Calculated properties

reaction Ru(CH2CHCHCH2)(PhEt)* → Ru(CH2CHCHCH2)* + PhEt* on Ru(0001) precovered with 3.8 NH per nm², 1.59 nm² cell, PhEt: ethylbenzene
functional: RPBE//rev-vdW-DF2
remark: the top lies below the separated reactants or products
ETS relative to the gas-phase reactant: 0.99 eV

the reaction Mo(N(CH3)2)4* → Mo(N(CH3)2)3* + N(CH3)2* on Mo(110) precovered with 11.4 O per nm², 1.75 nm² cell
functional: r2SCAN+rVV10//rev-vdW-DF2
remark: the same calculation in rev-vdW-DF2 missed its lab check on clean surfaces' barriers; the layer has a lower arrangement that the search missed; the saddle has no imaginary mode on a rigid slab; the layer rearranges into a higher form than its reference, and a lower one may exist; getting through the layer probably has a higher barrier
ETS relative to the gas-phase reactant: -2.32 eV